formula & space group & functional & fraction of the phonon thermal conductivity carried by interband tunneling at room temperature (r2SCAN BTE) [%] & κ$_{L}$ anisotropy (max/min) at room temperature from the r²SCAN phonon BTE & lowest directional κ$_{L}$ at room temperature (r2SCAN, phonon BTE) [W/(m·K)] & mean fractional phonon linewidth at room temperature from r²SCAN Boltzmann transport calculations [%] & r²SCAN+rVV10 κ$_{l}$,avg at room temperature [W/(m·K)] \\
\hline
ZnIn2SnP4 & I-42m & Boltzmann equation in r2SCAN+rVV10 & 0.18 & 1.00 & 39.71 & 0.33 & 39.72 \\